Crystal	Case	Method	Mean distance to the nearest neighbour [Å]	Shortest distance between two atoms [Å]
Li3N-type trisodium nitride	(11-20) face, 8.9-Å-thick slab	PBEsol	2.366	2.359